We ran rev-vdW-DF2 on SiCl2 on Ru(0001) (remark: this method missed its lab check on binding energies) and found that its ΔG_ads (harmonic approximation, 200 °C, 10 Pa) is -2.05 eV, its ΔG_ads (harmonic approximation, 300 °C, 10 Pa) is -1.80 eV and its ΔG_ads (harmonic approximation, 400 °C, 10 Pa) is -1.54 eV.
We ran r2SCAN+rVV10//rev-vdW-DF2 on C2H2 on Mo(321) (remark: the same calculation in rev-vdW-DF2 missed its lab check on binding energies) and found that its ΔG_ads (harmonic approximation, 200 °C, 10 Pa) is -2.94 eV, its ΔG_ads (harmonic approximation, 300 °C, 10 Pa) is -2.68 eV and its ΔG_ads (harmonic approximation, 400 °C, 10 Pa) is -2.42 eV.
When CH3OH/t-MoSi2(112) (Si-terminated) is calculated with r2SCAN+rVV10//rev-vdW-DF2 (remark: the same calculation in rev-vdW-DF2 missed its lab check on binding energies), the ΔG_ads (harmonic approximation, 200 °C, 10 Pa) is 0.37 eV, the ΔG_ads (harmonic approximation, 300 °C, 10 Pa) is 0.61 eV and the ΔG_ads (harmonic approximation, 400 °C, 10 Pa) is 0.84 eV.